Calculated properties

## amorphous In-Ga oxide (In:Ga = 1:1), H atom (of a hydroxyl; nearest O at 0.974 and 2.43 Å; its O has Ga at 1.92 Å (which has 4 O), In at 2.17 Å (5 O)) at interstitial H (charge -1; as a hydroxyl; nearest metals Ga at 2.4 Å, In at 2.7 Å, In at 2.8 Å, Ga at 3.0 Å and Ga at 3.1 Å)
HSE06 on r²SCAN geometries results
remark: such values missed their lab check, which had only other elements; a learned potential made the glass; it may ionize in a larger cell; metals trap two of the electrons, and in HSE06 such forms are almost never as stable as charge +1
²H quadrupolar coupling constant (C_Q): 0.278 MHz
electric field gradient asymmetry parameter: 0.07

## a-InZnO (In:Zn = 1:2), H atom (neighbours Zn at 1.67 Å (which has 4 O), Zn at 1.96 Å (4 O), In at 1.96 Å (6 O); nearest O at 2.34 and 2.43 Å) at interstitial H (charge -1; as H on metal; nearest metals Zn at 1.7 Å, Zn at 2.0 Å, In at 2.0 Å, In at 2.8 Å and Zn at 3.3 Å)
LAK on r²SCAN geometries results
remark: such values missed their lab check, which had only other elements; a learned potential made the glass; it may ionize in a larger cell; usually not the lowest form at this charge
²H quadrupolar coupling constant (C_Q): 0.046 MHz
electric field gradient asymmetry parameter: 0.79

## amorphous In-Zn oxide (In:Zn = 2:1), H atom (neighbours In at 1.79 Å (which has 4 O), In at 2.31 Å (5 O); nearest O at 2.82 and 2.83 Å) at an O vacancy holding two H (charge +2; as one H on metal and a hydroxyl; the missing O was bonded to 4 In; nearest metals In at 1.9 Å, In at 2.4 Å, In at 2.5 Å, In at 2.9 Å and Zn at 3.5 Å)
DFT (r2SCAN) results
remark: such values missed their lab check, which had only other elements; a learned potential made the glass
²H quadrupolar coupling constant (C_Q): 0.060 MHz
electric field gradient asymmetry parameter: 0.08

## amorphous indium gallium zinc oxide with an atomic ratio of In:Ga:Zn = 1:4:1, H atom (of a hydroxyl; nearest O at 0.988 and 1.81 Å; its O has Ga at 1.91 Å (which has 4 O), Ga at 1.98 Å (4 O)) at interstitial H (charge -1; as a hydroxyl; nearest metals Ga at 2.5 Å, Ga at 2.5 Å, Ga at 2.7 Å, Ga at 2.9 Å and Zn at 2.9 Å)
DFT (r2SCAN) results
remark: such values missed their lab check, which had only other elements; a learned potential made the glass; metals trap two of the electrons, and in HSE06 such forms are almost never as stable as charge +1; includes a lasting rearrangement of the glass
²H quadrupolar coupling constant (C_Q): 0.221 MHz
electric field gradient asymmetry parameter: 0.12

## amorphous indium gallium zinc oxide with an atomic ratio of In:Ga:Zn = 1:2:1, H atom (neighbours In at 1.76 Å (which has 4 O), Zn at 1.94 Å (3 O); nearest O at 2.67 and 2.76 Å) at an O vacancy holding one H (charge -1; as H on metal; the missing O was bonded to 1 In, 1 Ga and 1 Zn; nearest metals Zn at 1.7 Å, Ga at 1.9 Å, In at 2.6 Å, Ga at 3.0 Å and Ga at 3.4 Å)
LAK on r²SCAN geometries results
remark: such values missed their lab check, which had only other elements; a learned potential made the glass; it may ionize in a larger cell; metals trap two of the electrons, and in HSE06 such forms are almost never as stable as charge +1
²H quadrupolar coupling constant (C_Q): 0.064 MHz
electric field gradient asymmetry parameter: 0.18

## a-GaZnO (Ga:Zn = 5:1), H atom (neighbours Ga at 1.67 Å (which has 3 O), Ga at 1.73 Å (3 O); nearest O at 2.73 and 2.80 Å) at an O vacancy holding two H (charge +2; as one H on metal and a hydroxyl; the missing O was bonded to 3 Ga; nearest metals Ga at 1.8 Å, Ga at 1.8 Å, Ga at 2.5 Å, Ga at 3.3 Å and Ga at 3.4 Å)
HSE06 on r²SCAN geometries results
remark: such values missed their lab check, which had only other elements; a learned potential made the glass
²H quadrupolar coupling constant (C_Q): 0.080 MHz
electric field gradient asymmetry parameter: 0.24

## amorphous form of InGaZnO4, H atom (of a hydroxyl; nearest O at 0.978 and 1.76 Å; its O has In at 2.05 Å (which has 6 O), In at 2.12 Å (6 O)) at interstitial H (charge +1; as a hydroxyl; nearest metals Ga at 2.3 Å, In at 2.5 Å, Zn at 2.5 Å, In at 2.8 Å and In at 3.4 Å)
HSE06 on r²SCAN geometries results
remark: such values missed their lab check, which had only other elements; a learned potential made the glass; includes a lasting rearrangement of the glass
²H quadrupolar coupling constant (C_Q): 0.246 MHz
electric field gradient asymmetry parameter: 0.09

## amorphous In-Ga-Zn oxide (In:Ga:Zn = 3:2:1), H atom (of a hydroxyl; nearest O at 0.999 and 1.68 Å; its O has Zn at 2.08 Å (which has 4 O), In at 2.15 Å (6 O), In at 2.32 Å (6 O)) at interstitial H (charge +1; as a hydroxyl; nearest metals In at 2.5 Å, Zn at 2.5 Å, Zn at 2.8 Å, In at 2.9 Å and In at 3.0 Å)
DFT (r2SCAN) results
remark: such values missed their lab check, which had only other elements; a learned potential made the glass
²H quadrupolar coupling constant (C_Q): 0.200 MHz
electric field gradient asymmetry parameter: 0.07